1. B at the Σ5 (210)[001] symmetric tilt grain boundary in bcc W, substituting for W 1.1 Å from the boundary plane, one solute atom per 0.90 nm²: r²SCAN (remark: this method missed its lab check; the solute relaxes over 1 Å off that site) E<sub>seg</sub> relative to an interstitial site in bulk W (negative if bound) -4.20 eV